Computed values

Compound & System & Functional & Remark & Result \\
\hline
CO adsorbed on Al-terminated D023-ZrAl3(110) & - & rev-vdW-DF2 & - & minimum adsorbate–surface C–Zr distance 2.21 Å; d(C–O) in the adsorbate 1.18 Å \\
CF adsorbed on bare monoclinic ZrO2(-111) & coverage 0.75 per nm², intact & r2SCAN+rVV10 & at best metastable, as a reacted form is lower in r2SCAN+rVV10; a bond of the surface opens & shortest C-Zr bond length between adsorbate and surface 2.27 Å; shortest C-O bond length between adsorbate and surface 1.37 Å; largest change in C-F bond length on adsorption 0.077 Å \\